First-principles data

Calculations on a layer of atomic H on the Si-terminated tetragonal WSi2(112) surface (9.7 at./nm² of H) with BEEF-vdW on rescaled rev-vdW-DF2 geometries (remark: the same calculation in rev-vdW-DF2 missed its lab check on pure metals) yield a mean adsorption energy per H atom (H taken from gaseous ½ H2, negative if exothermic) of -0.34 eV.

With r2SCAN+rVV10 on rescaled rev-vdW-DF2 geometries, we obtain for a layer of atomic H on the stepped Ir(211) surface (9.6 at./nm² of H) (remark: the same calculation in rev-vdW-DF2 missed its lab check on pure metals) a mean adsorption energy per H atom (H taken from gaseous ½ H2, negative if exothermic) of -0.78 eV.